Computed values

Q: What does PBE give for orthorhombic tridymite (SiO2) (C2221) (-1% uniaxial strain along [010]) (remark: doubtful)?
A: The hole mass (harmonic mean over directions) is 2.304 m_e.

Q: What does PBE give for rhombohedral ScIn2AlO6 (R3, No. 146) (remark: doubtful)?
A: The hole mass (harmonic mean over directions) is 2.333 m_e.

Q: What does LAK give for tetragonal Ba2TiSnO6 (P4/mmm, No. 123) (at 16 GPa) (remark: doubtful)?
A: The hole mass (harmonic mean over directions) is 1.129 m_e.

Q: What does PBEsol give for AlSc3O6 (Cm)?
A: The hole mass (harmonic mean over directions) is 2.232 m_e.

Q: What does PBEsol give for cubic Cs3ScCl6 (Fm-3m, No. 225) (remark: doubtful)?
A: The hole mass (harmonic mean over directions) is 3.405 m_e.

Q: What does r²SCAN give for Na2ZnSiO4 (C2221) (remark: doubtful)?
A: The hole mass (harmonic mean over directions) is 3.089 m_e.

Task: estimate the TPSS result for tetragonal ordered W0.5Mo0.5O3 (P4/n, No. 85) ((001) in-plane biaxial strain of +1%) (remark: doubtful: the gap is so narrow that the bands may be inverted).
Answer: hole mass (harmonic mean over directions) 1.575 m_e

Task: estimate the r²SCAN result for trigonal ordered Mg0.75Zn0.25Se (P3m1, No. 156).
Answer: hole mass (harmonic mean over directions) 0.502 m_e

Task: estimate the GFN1-xTB (tight binding) result for rutile TiO2 (P42/mnm) (+1.8% shear strain between [110] and [001]).
Answer: hole mass (harmonic mean over directions) 0.853 m_e, energy relative to the unstrained cell 0.962 meV/atom and shear stress 1.847 GPa
As measured, unstrained TiO2 (anatase, I41/amd) has a hole mass of 0.8 m_e (298 K).

Task: estimate the WC result for zinc-blende GaP (F-43m).
Answer: hole mass (harmonic mean over directions) 0.204 m_e
In experiments on it, the hole mass is 0.5 m_e (298 K).

Task: estimate the PBE result for tetragonal Sr2ZrTiO6 (P4/mbm, No. 127) (remark: doubtful).
Answer: hole mass (harmonic mean over directions) 1.775 m_e

Q: What does PBE give for cubic Pb2TlTaO6 (Fm-3m, No. 225) (remark: doubtful)?
A: The hole mass (harmonic mean over directions) is 0.645 m_e.

Q: What does r2SCAN+D3(BJ) give for TeCl2 (P42/mnm) (remark: doubtful)?
A: The hole mass (harmonic mean over directions) is 1.914 m_e.

Q: What does r²SCAN give for monoclinic TaNbO5 (P2/m, No. 10) (under +2.25% shear between [001] and [010])?
A: The hole mass (harmonic mean over directions) is 1.727 m_e, the energy relative to the unstrained cell is 0.695 meV/atom and the shear stress is 1.059 GPa.

Task: estimate the PBEsol result for orthorhombic Cd3ZnS2Se2 (Cmm2, No. 35).
Answer: hole mass (harmonic mean over directions) 0.226 m_e

Task: estimate the PBE result for rhombohedral ordered Hf0.4Zr0.6O2 (R-3m, No. 166) ((11-20) in-plane biaxial strain of -1.5%).
Answer: hole mass (harmonic mean over directions) 0.710 m_e, energy relative to the unstrained cell 6.661 meV/atom and mean in-plane stress, positive in tension -6.267 GPa

Q: What does PBEsol give for antifluorite lithium telluride (Fm-3m, No. 225) (at 1 GPa)?
A: The hole mass (harmonic mean over directions) is 0.439 m_e.

Task: estimate the LDA result for KLiS2 (P63/mmc).
Answer: hole mass (harmonic mean over directions) 0.955 m_e

Task: estimate the PBE result for orthorhombic HfSn2SiO8 (Cmmm, No. 65).
Answer: hole mass (harmonic mean over directions) 1.868 m_e

Task: estimate the AM05 result for tetragonal Ba2ZrSnO6 (P4/mmm, No. 123) (remark: doubtful).
Answer: hole mass (harmonic mean over directions) 1.116 m_e

Task: estimate the PBE+U result for tetragonal WSO6 (P4mm, No. 99) (remark: doubtful).
Answer: hole mass (harmonic mean over directions) 1.483 m_e

Q: What does LDA give for ScSi2TaO8 (I-4m2)?
A: The hole mass (harmonic mean over directions) is 2.407 m_e, the shear modulus (Hill average) is 115.3 GPa, the Young's modulus (Hill average) is 299.2 GPa, the elastic constant C11 is 454.3 GPa and the elastic constant C12 is 88.40 GPa.

Task: estimate the PBEsol result for orthorhombic Li3TaO4 (lithium orthotantalate) (Pmn2_1, No. 31) (remark: doubtful).
Answer: hole mass (harmonic mean over directions) 3.569 m_e

Task: estimate the PBEsol result for a sheet of BiSbS3 (remark: doubtful).
Answer: hole mass (harmonic mean over directions) 0.567 m_e